Calculated properties

formula & space group & system & theory & result & experiment \\
\hline
GaAl$_{3}$N$_{4}$ & P$\bar{4}$3m & nitrogen-site oxygen, 1 in every 16 substituted & GGA-PBEsol & a-axis lattice constant 4.415 Å; mean dopant-site bond length (CN = 4) 1.984 Å; volumetric strain based on volume per atom 0.412 % & - \\
CuNiTe$_{2}$ & - & thin film exposing the (10$\bar{1}$0) face, thickness: approx. 7 Å & GGA-PBE & a-axis lattice constant 4.136 Å; unit-cell edge length b 5.324 Å; mean nearest-neighbor separation 2.588 Å; distance between the outermost atomic planes 5.855 Å & - \\
wurtzite AlN & P63mc & O substituting for N, 4.17% O & GGA-PBEsol & a-axis lattice constant 3.119 Å; c lattice constant 5.006 Å; mean dopant-site bond length (CN = 4) 1.956 Å; volumetric strain based on volume per atom 0.776 % & - \\
InGa$_{2}$Al$_{3}$N$_{6}$ & Cm & nitrogen-site carbon (next to 1 Al, 1 Ga and 2 In), 1 in every 18 substituted & r2SCAN meta-GGA & a-axis lattice constant 11.88 Å; unit-cell edge length b 3.175 Å; c lattice constant 7.632 Å; mean dopant-site bond length (CN = 4) 2.044 Å; volumetric strain based on volume per atom 0.632 % & - \\
Fe$_{2}$GeS$_{2}$Se & Pc & - & GGA-PBEsol & a-axis lattice constant 5.713 Å; unit-cell edge length b 5.634 Å; c lattice constant 5.729 Å; density ρ 6.377 g/cm^3; mean nearest-neighbor separation 2.222 Å; interaxial angle β in the conventional cell 112.4 ° & - \\
YSc$_{2}$In$_{2}$N$_{5}$ & R3m & - & r2SCAN meta-GGA & a-axis lattice constant 3.310 Å; c lattice constant 39.75 Å & - \\
InGaPAs & P3m1 & - & GGA-PBE & a-axis lattice constant 4.129 Å; c lattice constant 6.797 Å & - \\
Sn$_{4}$S$_{5}$Se$_{3}$ & P3m1 & selenium-site bromine (site 3 of 3), x_Br = 11.1% & PBE+D3(BJ) & a-axis lattice constant 3.734 Å; c lattice constant 23.60 Å; mean dopant-site bond length (CN = 3) 2.890 Å; volumetric strain based on volume per atom 0.514 % & - \\
Hf$_{2}$ZrTiO$_{8}$ & Pmm2 & - & GGA-PBE & a-axis lattice constant 3.971 Å; unit-cell edge length b 6.368 Å; c lattice constant 9.519 Å; density ρ 4.306 g/cm^3; mean nearest-neighbor separation 1.942 Å; mean separation ⟨d⟩ between hafnium and its 5 closest neighbors 2.030 Å & - \\
Al$_{4}$As$_{3}$Sb & Pmm2 & - & r2SCAN meta-GGA & a-axis lattice constant 4.101 Å; unit-cell edge length b 8.213 Å; c lattice constant 5.797 Å & - \\
TaNbN$_{2}$ & P$\bar{6}$m2 & - & GGA-PBE & a-axis lattice constant 2.976 Å; c lattice constant 5.600 Å; density ρ 11.67 g/cm^3; mean nearest-neighbor separation 2.214 Å; min. internuclear distance 2.212 Å & - \\
spinel ZnGa$_{2}$O$_{4}$ & Fd$\bar{3}$m & zinc-site aluminum, 1 in every 4 substituted & GGA-PBEsol & a-axis lattice constant 8.358 Å; mean dopant-site bond length (CN = 4) 1.836 Å; volumetric strain based on volume per atom 0.662 % & - \\
YTh$_{3}$P$_{8}$ & Pm & phosphorus-site chlorine (site 7 of 8), 1 in every 16 substituted & r2SCAN meta-GGA & a-axis lattice constant 7.185 Å; unit-cell edge length b 3.843 Å; c lattice constant 9.393 Å; mean dopant-site bond length (CN = 7) 3.092 Å; volumetric strain based on volume per atom 1.174 % & - \\
Ba$_{2}$ZrSnO$_{6}$ & Fm$\bar{3}$m & - & GGA-PBE & a-axis lattice constant 8.417 Å & - \\
AuCuSn2 & P3m1 & - & GGA-PBEsol & a-axis lattice constant 4.227 Å; c lattice constant 15.78 Å & - \\
Nb$_{3}$B$_{2}$ & P4/mbm & - & r2SCAN meta-GGA & a-axis lattice constant 6.208 Å; c lattice constant 3.292 Å; density ρ 7.863 g/cm^3; mean nearest-neighbor separation 2.229 Å; mean nearest-neighbor distance d$_{NN}$(B) 1.850 Å & a = 6.185, c = 3.28 Å (tetragonal), density = 7.95 g/cm³ (tetragonal, theoretical density) \\
PtNi2 & Immm & - & GGA-PBE & a-axis lattice constant 2.669 Å; unit-cell edge length b 3.619 Å; c lattice constant 7.843 Å; density ρ 13.70 g/cm^3; mean nearest-neighbor separation 2.578 Å; min. internuclear distance 2.573 Å & - \\
L12 NbRu$_{3}$ & Pm$\bar{3}$m & - & GGA-PBE & a-axis lattice constant 3.893 Å & - \\
WMoS3Te & P3m1 & As substituting for S (site 1 of 3), 1 in 12 & PBE+D3(BJ) & a-axis lattice constant 3.247 Å; c lattice constant 12.35 Å; mean dopant-site bond length (CN = 3) 2.556 Å; volumetric strain based on volume per atom -0.022 % & - \\
PtPdSi & C2/m & - & GGA-PBEsol & a-axis lattice constant 7.061 Å; unit-cell edge length b 3.940 Å; c lattice constant 7.082 Å & - \\
TaNb & - & (010) film, about 14 Å thick ({110} on the underlying cubic axes) & GGA-PBEsol & a-axis lattice constant 3.276 Å; unit-cell edge length b 4.625 Å; mean nearest-neighbor separation 2.784 Å; distance between the outermost atomic planes 11.42 Å & - \\
NaSn$_{2}$As$_{2}$ & R$\bar{3}$m & arsenic-site lead, 1 in every 14 substituted & GGA-PBE & a-axis lattice constant 4.116 Å; c lattice constant 27.83 Å; mean dopant-site bond length (CN = 3) 2.975 Å; volumetric strain based on volume per atom 1.922 % & - \\
Ga$_{5}$AlP$_{2}$As$_{4}$ & Pm & arsenic-site germanium (site 2 of 4), x_Ge = 25% & GGA-PBEsol & a-axis lattice constant 6.852 Å; unit-cell edge length b 3.924 Å; c lattice constant 9.766 Å; mean dopant-site bond length (CN = 4) 2.444 Å; volumetric strain based on volume per atom 0.223 % & - \\
Al2PAs & P3m1 & Te substituting for As, 1 in 9 & GGA-PBE & a-axis lattice constant 4.006 Å; c lattice constant 6.482 Å; mean dopant-site bond length (CN = 4) 2.688 Å; volumetric strain based on volume per atom 1.397 % & - \\